DFT results

According to DFT-PBE, Li2ZrF6 [No. 162] has an E_form of -3.42 eV per atom.

At the r²SCAN+rVV10 level, eta-W3Ni3C shows an E_form of -0.03 eV per atom.

At the r²SCAN+rVV10 level, Al3RhO6 [No. 148] (without spin polarization) shows an E_form of -2.71 eV per atom.

According to r²SCAN+U, FeCrVO7 [No. 146] has an E_form of -1.87 eV per atom.

According to DFT-PBE, AgCu3SiS4 [No. 215] has an E_form of -0.21 eV per atom.

According to DFT-PBE, Rb2AgVS4 [No. 70] has an E_form of -0.98 eV per atom.

According to r²SCAN+rVV10, SbAs [No. 44] has an E_form of 0.00 eV per atom.

At the DFT-PBE level, LiTlF4 [No. 18] shows an E_form of -2.15 eV per atom.

According to r²SCAN+rVV10, KSnBi [No. 186] has an E_form of -0.35 eV per atom.

At the DFT-r2SCAN level, U3TaN4 [I4/mmm] shows an E_form of -1.39 eV per atom.

According to r²SCAN+U, Ni9O8F2 [C2/m] has an E_form of -1.33 eV per atom.

At the DFT-r2SCAN level, Al3BC3 [P63] shows an E_form of -0.15 eV per atom.

According to DFT-PBE, Li3In [No. 225] has an E_form of -0.25 eV per atom.

According to DFT-r2SCAN, MgAuIn [No. 189] has an E_form of -0.42 eV per atom.

According to DFT-r2SCAN, HfNi3H4 [No. 186] has an E_form of -0.23 eV per atom.

At the r²SCAN+rVV10 level, NaCrCl2 [No. 13] shows an E_form of -1.31 eV per atom.

According to r²SCAN+rVV10, Mn2RhPd [No. 139] has an E_form of -0.46 eV per atom.

According to DFT-r2SCAN, Cu8In2S9 [No. 164] has an E_form of -0.39 eV per atom.

According to DFT-r2SCAN, Li2Mg3Sn2 [No. 72] has an E_form of -0.32 eV per atom.

At the r²SCAN+D4 level, LaSb3Se6 [Pmc21] shows an E_form of -0.77 eV per atom.

According to DFT-PBE, Hf2BTe MAX phase has an E_form of -0.76 eV per atom.

At the DFT-r2SCAN level, ArKTeF7 [No. 63] shows an E_form of -2.12 eV per atom.

At the DFT-r2SCAN level, ZnInSnN3 [No. 21] shows an E_form of -0.07 eV per atom.

At the DFT-r2SCAN level, ErCuS2 [No. 62] shows an E_form of -1.61 eV per atom.